At the r2SCAN level, ZrTiPd₁₄ intermetallic in P4/mmm, #123 shows an ε2^inter(0.5 eV) of 86, an ε2^inter(0.75 eV) of 48, an ε2^inter(1 eV) of 36, an ε2^inter(1.25 eV) of 28, an ε2^inter(1.5 eV) of 35 and an ε2^inter(2 eV) of 29.

At the r2SCAN level, MgAu₃In intermetallic in Cm, #8 shows an ε2^inter(3 eV) of 7.3 and an ε2^inter(5 eV) of 3.9.

At the r2SCAN level, IrCu₄Zn₄ intermetallic in I4/mmm, #139 shows an ε2^inter(0.5 eV) of 86, an ε2^inter(0.75 eV) of 38, an ε2^inter(1 eV) of 27, an ε2^inter(1.25 eV) of 24, an ε2^inter(1.5 eV) of 22 and an ε2^inter(2 eV) of 22.

According to r2SCAN, Rh₅Ir intermetallic in C2/m, #12 has an ε2^inter(3 eV) of 16 and an ε2^inter(5 eV) of 3.9.

At the r2SCAN level, Hf₃TiC₂As₂ in P3m1, #156 shows an ε2^inter(3 eV) of 14 and an ε2^inter(5 eV) of 10.

According to r2SCAN, Zr₂TiNiIr₂Al₃ in Amm2, #38 has an ε2^inter(3 eV) of 17 and an ε2^inter(5 eV) of 10.

At the r2SCAN+rVV10 level, La₂GaBi intermetallic in Cmcm, #63 shows an ε2^inter(0.5 eV) of 15, an ε2^inter(0.75 eV) of 14, an ε2^inter(1 eV) of 17, an ε2^inter(1.25 eV) of 14, an ε2^inter(1.5 eV) of 14 and an ε2^inter(2 eV) of 15.

According to r2SCAN, Hf₂MnIr intermetallic in Fm-3m, #225 has an ε2^inter(3 eV) of 24 and an ε2^inter(5 eV) of 8.7.

According to r2SCAN, Ca₂Cu₂Al intermetallic in Immm, #71 has an ε2^inter(0.5 eV) of 76, an ε2^inter(0.75 eV) of 72, an ε2^inter(1 eV) of 36, an ε2^inter(1.25 eV) of 32, an ε2^inter(1.5 eV) of 16 and an ε2^inter(2 eV) of 9.8.

According to r2SCAN, La₂Au₄GaSn₃ intermetallic in P-4m2, #115 has an ε2^inter(3 eV) of 13 and an ε2^inter(5 eV) of 6.4.

According to r2SCAN, hafnium palladium germanide (Hf₂Pd₂Ge) in P4/mbm, #127 has an ε2^inter(3 eV) of 19 and an ε2^inter(5 eV) of 8.7.

At the r2SCAN level, Hf4BSe5 in C2/m shows an ε2^inter(3 eV) of 7.0 and an ε2^inter(5 eV) of 6.7.

At the r2SCAN level, Ca₃Ni₄Sn₂ intermetallic in C2/m, #12 shows an ε2^inter(0.5 eV) of 53, an ε2^inter(0.75 eV) of 35, an ε2^inter(1 eV) of 22, an ε2^inter(1.25 eV) of 17, an ε2^inter(1.5 eV) of 15 and an ε2^inter(2 eV) of 12.

According to r2SCAN, YCu₃Zn₂ intermetallic in Cmmm, #65 has an ε2^inter(0.5 eV) of 99, an ε2^inter(0.75 eV) of 49, an ε2^inter(1 eV) of 26, an ε2^inter(1.25 eV) of 22, an ε2^inter(1.5 eV) of 16 and an ε2^inter(2 eV) of 6.8.

According to r2SCAN, Ta₁₃Nb₃ intermetallic in Amm2, #38 has an ε2^inter(0.5 eV) of 18, an ε2^inter(0.75 eV) of 7.6, an ε2^inter(1 eV) of 7.0, an ε2^inter(1.25 eV) of 8.0, an ε2^inter(1.5 eV) of 7.8 and an ε2^inter(2 eV) of 6.7.

At the r2SCAN level, Y₂ScRu intermetallic in Imm2, #44 shows an ε2^inter(3 eV) of 13 and an ε2^inter(5 eV) of 6.8.